Calculated properties

[HSE06+D3] Tl₂Te (C2/c): calculated lowest direct bandgap = 0.62 eV